Within DFT-PBE, tetragonal CsRbAu2 (I-42d, no. 122) is found to have a formation energy of -0.19 eV/atom. rhombohedral Rb3LuCl6 (R-3c, no. 167) was studied in DFT-PBE, where its formation energy equals -2.17 eV/atom. Within DFT-r2SCAN, triclinic CuAs4Br (P-1, no. 2) is found to have a formation energy of -0.14 eV/atom. KCuPdSe5 (P21/m) was studied in r2SCAN+rVV10, where its formation energy equals -0.49 eV/atom. tetragonal ThTl2In (P4/mmm, no. 123) was studied in DFT-r2SCAN, where its formation energy equals -0.30 eV/atom. orthorhombic PdAuPb (Pnma, no. 62) was studied in DFT-r2SCAN, where its formation energy equals -0.12 eV/atom. tetragonal TaOs2 (I4/mmm, no. 139) was studied in DFT-PBE, where its formation energy equals -0.10 eV/atom. Within DFT-HSE06, orthorhombic Ba3Tm2O6 (Cmcm, no. 63) is found to have a formation energy of -3.11 eV/atom. GeNBr (Pca21) was studied in rev-vdW-DF2, where its formation energy equals -0.30 eV/atom. monoclinic BaTmFe4O7 (C2, no. 5) was studied in r2SCAN+U, where its formation energy equals -2.25 eV/atom. Within DFT-PBE, monoclinic K3BAs2 (C2/c, no. 15) is found to have a formation energy of -0.36 eV/atom. Na2CaO2 (Pbcn) was studied in DFT-r2SCAN, where its formation energy equals -1.96 eV/atom. Within DFT-HSE06, LuY2SbO6 (R3) is found to have a formation energy of -2.96 eV/atom. Within r2SCAN+rVV10, tetragonal MnGa2 (P4/mmm, no. 123) is found to have a formation energy of -0.18 eV/atom. orthorhombic Li4MgBi2 (I212121, no. 24) was studied in DFT-PBE, where its formation energy equals -0.48 eV/atom. Within r2SCAN+rVV10, hexagonal RbKTe2 (P-62m, no. 189) is found to have a formation energy of -1.00 eV/atom. tetragonal Li3Fe13Co4 (I4/mcm, no. 140) was studied in DFT-r2SCAN, where its formation energy equals 0.22 eV/atom. Within DFT-r2SCAN, rhombohedral Tl4Ca3F12 (R-3m, no. 166) is found to have a formation energy of -3.00 eV/atom. Within r2SCAN+U, rhombohedral La2AlCrO6 (R-3, no. 148) is found to have a formation energy of -3.45 eV/atom. Ta3IrB6 (Pmmn) was studied in DFT-PBE, where its formation energy equals -0.60 eV/atom. monoclinic TlMn3O6 (Cm, no. 8) was studied in r2SCAN+rVV10, where its formation energy equals -1.88 eV/atom. orthorhombic K2Co4As2Cl (Cmmm, no. 65) was studied in r2SCAN+rVV10, where its formation energy equals -0.61 eV/atom. Within r2SCAN+D4, triclinic NH4SF3 (P-1, no. 2) is found to have a formation energy of -1.03 eV/atom. Within r2SCAN+U, monoclinic MnWMoO6 (Pc, no. 7) is found to have a formation energy of -2.12 eV/atom. orthorhombic Sc3Pt4Si4 (Immm, no. 71) was studied in DFT-r2SCAN, where its formation energy equals -1.15 eV/atom. orthorhombic Gd2Au (Pnma, no. 62) was studied in DFT-r2SCAN, where its formation energy equals -0.62 eV/atom. monoclinic FeAlO2(OH)2 (Cc, no. 9) was studied in r2SCAN+U, where its formation energy equals -1.99 eV/atom. Within r2SCAN+U, monoclinic FeP2O7 (P21, no. 4) is found to have a formation energy of -2.06 eV/atom. Within r2SCAN+rVV10, orthorhombic Rb2CuTaS4 (Fddd, no. 70) is found to have a formation energy of -1.27 eV/atom. Within DFT-r2SCAN, CdAs (P42/mnm) is found to have a formation energy of -0.16 eV/atom. Within r2SCAN+U, rhombohedral Rb2Mn3F12 (R-3m, no. 166) is found to have a formation energy of -2.82 eV/atom. Within DFT-PBE, tetragonal Ba2BiO (I4/mcm, no. 140) is found to have a formation energy of -1.79 eV/atom.